Simulation summary

crystal	symmetry	case	theory	DOS at EF [states/(eV atom)]
molybdenum silicide Mo3Si	Pm-3n, #223	isolated 0.74 nm thick (111) slab, 11 atomic planes thick, silicon outermost on each side	RPBE on rescaled r2SCAN geometries	0.860